Simulation summary

## all-amorphous Al₂O₃-on-InGaZn₄O₇ stack, In atom (bonded to 6 O at 2.12 to 2.47 Å; bonded to the added O; 0.5 Å into the amorphous InGaZn4O7 from the interface) at interstitial O (charge -2; 0.3 Å into the amorphous Al2O3 from the interface) in a stack
PBEsol ΔSCF on HSE06 geometries results
remark: atoms' shifts narrowly missed their lab check; one small model of the interface; includes a wider rearrangement of the stack; atoms move off their sites
In 3d binding energy shift relative to the average inside the defect-free amorphous InGaZn₄O₇: 0.13 eV
initial-state component of the In 3d binding-energy shift, referenced to the average peak position inside the pristine a-InGaZn₄O₇: 0.00 eV
In 3d final-state shift, referenced to the mean peak position in the interior of the pristine amorphous InGaZn₄O₇: 0.13 eV

## 4H-carborundum in P6₃mc, Ga_{Si}–O_{C} pair, 4H polytype, charge 0, spin 1/2, on the hexagonal site of Si and the quasi-cubic site of C, about C1 symmetry, nucleus: O with 2 Si at 1.76 Å and 1 Ga at 2.15 Å, part of the defect, 2.45 Å from the atom with the most spin
r2SCAN on HSE06 geometries results
remark: in a test radical the isotropic part was over 25% off the all-electron value
¹⁷O Fermi contact term: -241 MHz
axial component of the ¹⁷O hyperfine tensor, (A∥ − A_iso)/2: -7.53 MHz

## rutile stannic oxide in P4₂/mnm, Al_{Sn}–Al_{Sn} pair, charge 0, spin 1, about C1 symmetry, nucleus: Sn with 6 O at 2.06 to 2.10 Å, 3.54 Å from the atom with the most spin
HSE06 results
remark: the isotropic part lacks core polarization
¹¹⁹Sn isotropic hyperfine parameter: 14.9 MHz
anisotropic ¹¹⁹Sn hyperfine coupling constant b (A∥ = a + 2b): -0.41 MHz

## HCOOH* dissociation to HCOO* + H* on CO/Mo(321) with 9.0 CO species/nm², surface cell area 1.11 nm²
harmonic transition-state theory on rev-vdW-DF2 results
remark: this method missed its lab check on clean surfaces' barriers; the layer has a lower arrangement that the search missed; the search may have missed a lower arrangement of the layer; any barrier to entering the layer is left out
log10(reaction probability per collision from the gas) at 300 °C, site blocking by the layer ignored: 0.0

## reaction Rh(Me-amd)(CO)2* → Rh(Me-amd)(CO)* + CO* on Rh(111) precovered with 10.2 O per nm², 1.57 nm² cell, Me-amd: N,N'-dimethylacetamidinate
harmonic transition-state theory on RPBE//rev-vdW-DF2 results
remark: may be too fast, as any rise to the separated fragments isn't counted; the reactant is unbound in this method, so this means little
log10 k_fwd (s⁻¹) at 200 °C: 13.0
log10 k_fwd (s⁻¹) at 300 °C: 13.1
log10 k_fwd (s⁻¹) at 400 °C: 13.1

## N2 adsorbed on bare InP(110), coverage 0.68 per nm², intact
HSE06-D3//r2SCAN+rVV10 results
remark: the same calculation in r2SCAN+rVV10 missed its lab check
adsorbate binding energy Eb (more negative = stronger binding): -0.23 eV

## amorphous oxide with a metal composition of In:Ga:Zn = 1:1:2, O atom (bonded to 1 Ga and 3 Zn at 1.87 to 2.14 Å), defect-free, melt-quenched sample 7
LAK on r2SCAN geometries results
remark: such values missed their lab check; a learned potential made the glass
¹⁷O C_Q: -2.12 MHz

## amorphous SiO₂ with a surface OH density of 4.1 nm⁻², reaction O-H* + O-Sn(OH)3* → (O)2Sn(OH)2* + H2O (condensation; following O-H* + SnCl4 → O-SnCl3* + HCl and then O-SnCl3* + H2O → O-SnCl2(OH)* + HCl and then O-SnCl2(OH)* + H2O → O-SnCl(OH)2* + HCl and then O-SnCl(OH)2* + H2O → O-Sn(OH)3* + HCl; the grafted Sn is bonded to one O and one OH of the surface), 1.45 nm² supercell
transition-state theory on RPBE//r2SCAN+rVV10 results
remark: not checked against measurements; one patch of a glass that a learned potential made
log₁₀ k at 100 °C (barrier crossing, k in s⁻¹): 10.6
log₁₀ k at 200 °C (barrier crossing, k in s⁻¹): 10.9
log₁₀ k at 300 °C (barrier crossing, k in s⁻¹): 11.2
log₁₀ k at 400 °C (barrier crossing, k in s⁻¹): 11.3

## CHCHCCO* fragmentation step giving CHCHC* + CO* on an Ir(100) slab
rev-vdW-DF2 results
C···C distance in the TS, breaking bond: 1.94 Å
absolute value of the transition-state imaginary frequency, frozen slab: 504 cm-1
transition-state net Bader charge of the adsorbate: -0.64 e
ZPE difference between transition state and initial state: -0.05 eV

## alpha-Al2O3 in R-3c, C on Al's site next to La on Al's site, charge 0, C1 symmetry, local vibrational mode: the 3rd highest of 3, mainly a stretch of O-C
PBEsol at r2SCAN's lattice results
remark: its lab check passed, but had no case like this
harmonic frequency: 931 cm-1

## Hf₀.₅Zr₀.₅O₂ in the antipolar orthorhombic Pbca structure with a non-compensated O vacancy content of 1.56% (per O site), 0% biaxial strain relative to the polar phase's (111) plane, lowest-energy orientation for this phase, one Hf₁₆Zr₁₆O₆₃ SQS cell
LDA results
remark: not checked against measurements
smallest of the three pseudocubic lattice parameters: 4.979 Å
intermediate edge length of the pseudocubic cell: 5.006 Å
longest edge of the pseudocubic cell: 5.196 Å

## Ni(PF₃)₃* dissociation to Ni(PF₃)₂* + PF₃* on NiAl(100)-Al
harmonic transition-state theory on RPBE//rev-vdW-DF2 results
remark: only an estimate, as no saddle converged
log10 k_fwd (s⁻¹) at 200 °C: 6.4
log10 k_fwd (s⁻¹) at 300 °C: 7.8
log10 k_fwd (s⁻¹) at 400 °C: 8.7
log10 of the backward rate constant in site⁻¹ s⁻¹ at 300 °C and unit coverages: -12.7